Calculated properties

InGaZnO4 with an amorphous structure, O atom (bonded to 2 Ga and 2 Zn; 3.72 Å from the defect) at interstitial H (charge -1; as H on metal; nearest metals In at 1.9 Å, Ga at 2.0 Å, Zn at 2.6 Å, Ga at 3.1 Å and Zn at 3.4 Å) by r²SCAN (remark: such values missed their lab check; a learned potential made the glass; usually not the lowest form at this charge) => ¹⁷O quadrupole coupling C_Q (eQV_zz/h) -2.74 MHz, quadrupolar asymmetry parameter η_Q 0.75